Calculated properties

Task: estimate the PBEsol result for SrAg2P2 in I4/mmm (on the lattice of SrPd2P2).
Answer: density of states within about 0.2 eV of the Fermi level 0.281 states/eV per atom, Drude plasma energy (mean over directions) 3.188 eV, Drude plasma energy (in the basal plane) 3.366 eV, Drude plasma energy (along c) 2.799 eV, resistivity times mean free path, ρλ (mean over directions) 31.81 10⁻¹⁶ Ω m² and resistivity times mean free path, ρλ (in the basal plane) 29.21 10⁻¹⁶ Ω m²

Q: What does r²SCAN give for ScNiAl2 intermetallic in Cmcm, no. 63?
A: The density of states within about 0.2 eV of the Fermi level is 0.387 states/eV per atom, the shear modulus (Hill average) is 72.85 GPa, the Young's modulus (Hill average) is 180.0 GPa, the Poisson's ratio (Hill average) is 0.235, the longitudinal speed of sound in a polycrystal is 7.123 km/s and the transverse speed of sound in a polycrystal is 4.191 km/s.

Task: estimate the PBEsol result for Cu3S4Sb in I-42m, no. 121 (constrained to the Cu3SbSe4 lattice).
Answer: density of states within about 0.2 eV of the Fermi level 0.482 states/eV per atom

Task: estimate the LDA result for GaSb3Se4Te2 in R3m, no. 160.
Answer: density of states within about 0.2 eV of the Fermi level 0.106 states/eV per atom

Task: estimate the BEEF-vdW result for Sr2Cu2Ag intermetallic in Immm, no. 71.
Answer: density of states within about 0.2 eV of the Fermi level 0.556 states/eV per atom

Q: What does HSEsol+SOC give for ZrTe2 in R-3m?
A: The density of states within about 0.2 eV of the Fermi level is 0.183 states/eV per atom and the mean Fermi velocity is 4.847 10⁵ m/s.

Task: estimate the r²SCAN+SOC result for the palladium germanide Pd5Ge in C2/m, no. 12 (constrained to the Cu5Ge lattice).
Answer: density of states within about 0.2 eV of the Fermi level 0.591 states/eV per atom

Q: What does WC give for VFe2Al intermetallic in Fm-3m, no. 225?
A: The density of states within about 0.2 eV of the Fermi level is 0.111 states/eV per atom.